Computed values

When Rb2TiCl4Br2 [I4/mmm] is calculated with MS-PBEl (remark: doubtful: it includes the strain energy of another functional's geometry), the enthalpy of formation is -1.75 eV per atom.

We ran HSE06 on the (100) surface of InAl4As3Sb2 [C2] (14.1 Å film) and found that its E$_{surf}$ is 1.17 J/m².

When neutral Sc on the Ge site in ScFeGe [P4/nmm] (24-atom supercell, referenced to the pure elements) is calculated with PET-OMat-S (machine-learned potential), the E$_f$ is 2.75 eV.

When a sheet of CdI2-type CaI2 [P-3m1] (2 layers) is calculated with r2SCAN+D3(BJ)-ATM, the ionization potential is 7.01 eV.

We ran HSE06 on a thin film exposing the (110) face of TiRhAs (roughly 8 angstroms thick, using the ordered phase's crystallographic axes) and found that its ionization potential is 4.38 eV.

When V$_6$Cr$_5$Al [Immm] is calculated with mBEEF, the near-Fermi-level density of states (DOS, window half-width ≈ 0.4 eV) is 0.864 states/eV per atom.

We ran vdW-DF2 on a (100)-oriented surface of K$_2$CdGeO$_4$ [I$\bar{4}$] (8.8 Å thick film) and found that its ionization potential is 6.02 eV.

We ran SevenNet-0 (machine-learned potential) on neutral Pt on the B site in CaPt$_3$B [P$\bar{6}$m2] (30-atom supercell, referenced to the pure elements) and found that its E$_f$ is 1.65 eV.

When a (10$\bar{1}$0)-oriented surface of Sc$_4$PdNi$_3$ [R$\bar{3}$m] (3.9 Å thick film) is calculated with HSEsol, the near-Fermi-level density of states (DOS, window half-width ≈ 0.2 eV) is 0.527 states/eV per atom.

We ran PBEsol on a Tl dopant on a Pb site (site 2 of 2) in Pb$_3$CdTe$_4$ [Cmmm] (substitution level 1/12) and found that its substitutional energy is 0.41 eV.

We ran r2SCAN+SOC on a neutral B interstitial in V2Pt3 [I4/mmm] (25-atom cell, Pt-rich) (remark: doubtful: it includes the strain energy of another functional's geometry) and found that its E$_f$ is 1.02 eV.

When Hf15B3C2N10 [C2/m] (close pair) is calculated with r2SCAN+SOC (remark: doubtful: it includes the strain energy of another functional's geometry), the pair interaction energy E$_{int}$ (negative values indicate attraction) is 0.079 eV.

When a (110)-oriented surface of K$_3$In$_2$Br$_5$ [I4/mmm] (9.8 Å thick film) is calculated with r2SCAN, the E$_{surf}$ is 0.11 J/m².

We ran SOGGA on Mg$_4$AuCu [I422] and found that its near-Fermi-level density of states (DOS, window half-width ≈ 0.4 eV) is 0.356 states/eV per atom.

When Sr$_6$Zn$_5$Al [Cmmm] is calculated with PET-OMAD-S (machine-learned potential) (remark: without LO-TO splitting), the highest optical phonon frequency at Γ is 178 cm^-1.

We ran HSE06 on K substituting for Hf in Hf2Ge [I4/mcm] (1 in 16) and found that its substitutional energy is 5.71 eV.

We ran MACE-MPA-0 (machine-learned potential) on HfTaV$_2$Ge$_2$ [Cmcm] and found that its bulk elastic modulus is 172 GPa.

When YScPd4Sn2 [R-3m] is calculated with PBEsol, the mean atomic volume is 18.0 Å3/atom.

We ran HSE06 on RbTlLiMnH$_6$ [P3m1] and found that its enthalpy of formation is -0.05 eV per atom.

When the (001) surface of Sr3Ca4 [I4/mmm] (15.1 Å film) is calculated with PBEsol, the near-Fermi-level density of states (DOS, window half-width ≈ 0.2 eV) is 1.598 states/eV per atom.

When Rb2KCu3AsP [R3m] is calculated with PBEsol, the bulk elastic modulus is 25 GPa.

When a P dopant on a C site in Y$_2$CS [R$\bar{3}$m] (substitution level 1/7) is calculated with PBEsol, the calculated occupied-unoccupied gap is 0.000 eV.

When a sheet of HBiSe2O6 [Cmc21] (1 layer) is calculated with HSE12, the calculated band gap is 5.35 eV.

When a neutral In vacancy (site 3 of 4) in In2GaP3 [Cm] (36-atom cell, from the pure elements) is calculated with LDA (remark: doubtful: it includes the strain energy of another functional's geometry), the E$_f$ is 4.08 eV.